At the HSE06-D3(BJ)//r²SCAN+rVV10 level, the reaction Zr* + 4 F* + 2 Ga(NMe2)3(g) → Zr vacancy + ZrF2(NMe2)2(g) + 2 GaF(NMe2)2(g) at a top Zr atom (originally bonded to 6 F) on amorphous ZrF4 (1.39 nm² cell) (remark: r2SCAN+rVV10 missed its lab check on which materials etch; one site of one small amorphous model) shows an overall reaction energy per atom removed of 3.55 eV. According to RPBE//r²SCAN+rVV10, the reaction Mn* + 2 Cl* + Hacnac(g) → Mn vacancy + MnCl(acnac)(g) + HCl(g) (acnac = 4-iminopent-2-en-2-olate) at a top Mn atom (originally bonded to 5 Cl) on MnCl2(10-14) (1.58 nm² cell) (remark: r2SCAN+rVV10 missed its lab check on which materials etch) has an overall reaction energy per atom removed of 1.22 eV. According to r²SCAN+rVV10, the reaction Al* + 3 F* + 3 Zn(C2H5)2(g) → Al vacancy + Al(C2H5)3(g) + 3 ZnF(C2H5)(g) at a top Al atom (originally bonded to 5 F) on α-AlF3(11-20) (periodic surface cell, 1.39 nm² in area) (remark: this method missed its lab check on which materials etch) has an overall reaction energy per atom removed of 6.59 eV. According to rev-vdW-DF2//r²SCAN+rVV10, the reaction Sn* + 4 F* + 2 Hdmae(g) → Sn vacancy + SnF2(dmae)2(g) + 2 HF(g) (dmae = 2-dimethylaminoethoxide) at a top Sn atom (originally bonded to 5 O and 1 F) on fluorinated rutile SnO2(110), with 9.3 F per nm² (1.29 nm² cell) (remark: r2SCAN+rVV10 missed its lab check on which materials etch; sensitive to the slab's thickness) has an overall reaction energy per atom removed of 3.55 eV. At the rev-vdW-DF2//r²SCAN+rVV10 level, the etch reaction FeF3(s) + 2 Hhfac(g) → FeF(hfac)2(g) + 2 HF(g) of FeF3(s) (R-3c) (remark: only r2SCAN+rVV10 has a lab check's verdict) shows an overall reaction energy per atom removed of 1.27 eV. According to rev-vdW-DF2//r²SCAN+rVV10, the etch reaction CdF2(s) + HI(g) → CdFI(g) + HF(g) of bulk CdF2 (Fm-3m) (remark: only r2SCAN+rVV10 has a lab check's verdict) has an overall reaction energy per atom removed of 1.32 eV. According to RPBE//r²SCAN+rVV10, the reaction Sc* + 3 F* + 2 Hacnac(g) → Sc vacancy + ScF(acnac)2(g) + 2 HF(g) (acnac = 4-iminopent-2-en-2-olate) at a top Sc atom (originally bonded to 5 F) on ScF3(100), fivefold site (periodic surface cell, 1.62 nm² in area) (remark: r2SCAN+rVV10 missed its lab check on which materials etch; includes a rearrangement of the surface; the vacancy's form may be peculiar to r2SCAN+rVV10) has an overall reaction energy per atom removed of 4.53 eV. At the RPBE//r²SCAN+rVV10 level, the reaction Zr* + 4 F* + 2 Sn(acac)2(g) → Zr vacancy + ZrF2(acac)2(g) + 2 SnF(acac)(g) at a top Zr atom (originally bonded to 6 F; already out on the surface, 6.4 Å from its lattice site) on F-terminated m-ZrO2(-111) (18.0 F nm⁻²) (with surface reconstruction, 1.33 nm² surface cell) (remark: r2SCAN+rVV10 missed its lab check on which materials etch; the last uptake includes an O atom's return to its site; the surface has many rebuilt forms, and lower ones may exist; the surface is metastable, as it has a lower form) shows an overall reaction energy per atom removed of 0.07 eV. According to RPBE//r²SCAN+rVV10, the reaction Al* + 3 F* + N2H4(g) → Al vacancy + AlF3(N2H4)(g) at a top Al atom (originally bonded to 3 O and 3 F) on fluorinated α-phase Al2O3(0001) with 15.3 F per square nanometre (periodic surface cell, 1.37 nm² in area) (remark: not checked against measurements) has an overall reaction energy per atom removed of 0.99 eV. At the HSE06-D3(BJ)//r²SCAN+rVV10 level, the etch reaction MgCl2(s) + 2 Hacnac(g) → Mg(acnac)2(g) + 2 HCl(g) (acnac = 4-iminopent-2-en-2-olate) of MgCl2(s) (R-3m) (remark: only r2SCAN+rVV10 has a lab check's verdict) shows an overall reaction energy per atom removed of 2.30 eV. According to rev-vdW-DF2//r²SCAN+rVV10, the reaction Ca* + 2 HCl(g) + pyridine(g) → Ca vacancy holding 2 H + CaCl2(py)(g) (py = pyridine) at a top Ca atom (originally bonded to 5 O) on unpassivated CaO(100) surface (periodic surface cell, 1.37 nm² in area) (remark: not checked against measurements) has an overall reaction energy per atom removed of -0.99 eV. According to RPBE//r²SCAN+rVV10, the reaction Y* + 3 F* + 3 Ga(NMe2)3(g) → Y vacancy + Y(NMe2)3(g) + 3 GaF(NMe2)2(g) at a top Y atom (originally bonded to 3 O and 3 F) on F-covered bixbyite Y2O3(111) with 3.1 F atoms per nm² (periodic surface cell, 1.94 nm² in area) (remark: r2SCAN+rVV10 missed its lab check on which materials etch) has an overall reaction energy per atom removed of 7.95 eV. At the ωB97M-V//r²SCAN+rVV10 level, the reaction Mg* + 2 F* + 2 CH3SH(g) → Mg vacancy + Mg(SCH3)2(g) + 2 HF(g) at a top Mg atom (originally bonded to 5 F) on MgF2(110) (1.58 nm² cell) (remark: r2SCAN+rVV10 missed its lab check on which materials etch) shows an overall reaction energy per atom removed of 7.37 eV. At the HSE06-D3(BJ)//r²SCAN+rVV10 level, the reaction Sn* + 4 F* + 3 SiH4(g) → Sn vacancy + SnH3F(g) + 3 SiH3F(g) at a top Sn atom (originally bonded to 6 F) on SnF4(001) (1.65 nm² cell) (remark: r2SCAN+rVV10 missed its lab check on which materials etch) shows an overall reaction energy per atom removed of 1.57 eV. At the r²SCAN+rVV10 level, the reaction Ga* + 3 HCl(g) + en(g) → Ga vacancy holding 3 H + GaCl3(en)(g) (en = ethylenediamine) at a top Ga atom (originally bonded to 3 O) on bare (010) face of beta-phase Ga2O3 (periodic surface cell, 1.37 nm² in area) (remark: not checked against measurements; the surface is metastable, as it has a lower form) shows an overall reaction energy per atom removed of -5.63 eV. At the rev-vdW-DF2//r²SCAN+rVV10 level, the reaction Pb* + 2 F* + 2 HI(g) → Pb vacancy + PbI2(g) + 2 HF(g) at a top Pb atom (originally bonded to 7 F) on (111) crystal plane of beta-phase PbF2, as a surface (periodic surface cell, 1.35 nm² in area) (remark: r2SCAN+rVV10 missed its lab check on which materials etch; may include a rearrangement of the surface; the vacancy's form may be peculiar to r2SCAN+rVV10) shows an overall reaction energy per atom removed of 2.01 eV.